DFT results

TiSn3O8 (C2/m), temperature: 300 by Boltzmann equation in PET-MAD, on a structure that the potential relaxed and DFT didn't => mean LTC at 300 K (phonon Boltzmann equation, machine-learned force field) 20.36 W/(m·K), largest principal value of the lattice thermal conductivity tensor at 300 K (machine learning interatomic potential, phonon BTE) 24.54 W/(m·K), LTC in the most thermally resistive direction at 300 K from the phonon Boltzmann equation with MLIP force constants 16.03 W/(m·K), ratio of maximum to minimum directional lattice thermal conductivity at 300 K from the Boltzmann transport equation with a machine learning interatomic potential 1.53, MLIP-BTE average κ_lat at 300 K with no isotope scattering 20.91 W/(m·K), mean frequency-normalised phonon linewidth at 300 K from MLIP-based Boltzmann transport 1.30 %
MgCo2P2 (I4/mmm, No. 139) by r²SCAN (remark: the magnetic order is undecided) => maximum local moment m_max 0.59 μ_B, saturation magnetic polarisation J_s 0.00 T, spin polarization ratio at the Fermi energy (absolute value) 0.00 %, energetic preference for ferromagnetism over the lowest-lying alternative ordering -1.7 meV per magnetic atom
BeSiN2 (P-4m2, No. 115), temperature: 300, grain: 20 by r²SCAN => lattice thermal conductivity κ_L in the c direction at 300 K from the phonon BTE with the r2SCAN functional 173.52 W/(m·K)
Ti3O4 (Pnma, No. 62) by r2SCAN+U => theoretical density 5.17 g cm⁻³, signed distance to the hull of all other phases (positive above) 42 meV per atom
TiW6Re3 (P4/mmm, No. 123) by GGA-PBEsol => B_0 319 GPa
TlOsOBr4 (C2/m, No. 12) by r2SCAN+rVV10 => B_0 38 GPa
LiCu2S2 (I-42d, No. 122) by r²SCAN => shear modulus 39 GPa, E 100 GPa
GaSiAsSe (P-3m1) by vdW-DF3-opt2 => theoretical density 4.40 g cm⁻³, signed distance to the hull of all other phases (positive above) 19 meV per atom
TlNdS2 (R-3m, No. 166) by HSE (remark: 4f levels left out) => calculated minimum vertical gap between the valence and conduction bands 3.01 eV, calculated band gap in the presence of spin-orbit coupling 2.16 eV
LiMgScWN4 (Pc, No. 7) by HSE => calculated minimum vertical gap between the valence and conduction bands 3.62 eV, calculated band gap in the presence of spin-orbit coupling 3.22 eV
W2N3 (P-62m, No. 189) by r²SCAN => magnetic moment 0.00 μB/atom
CoGe (Pnma, No. 62) by r²SCAN => maximum local moment m_max 1.02 μ_B, saturation magnetic polarisation J_s 0.00 T, energetic preference for ferromagnetism over the lowest-lying alternative ordering -55 meV per magnetic atom
NaCuO (Cmme, No. 67) by r²SCAN => theoretical density 4.22 g cm⁻³, signed distance to the hull of all other phases (positive above) 62 meV per atom, E_coh per atom 3.64 eV per atom
ordered Hf0.5Ti0.5S3 (Pm, No. 6) by HSE06+D3 => calculated minimum vertical gap between the valence and conduction bands 1.50 eV, theoretical density 4.71 g cm⁻³, signed distance to the hull of all other phases (positive above) 15 meV per atom
MgCu4Sn (F-43m) by r²SCAN => width of the spectral range with hyperbolic behavior 0.00 eV, chroma C* 5, L* 89, colour coordinate a* -1, yellowness (b*) 5, minimum plasma frequency over polarization directions 4.27 eV
CuInGaPSe2 (Imm2, No. 44) by r2SCAN+rVV10 => calculated band gap 0.24 eV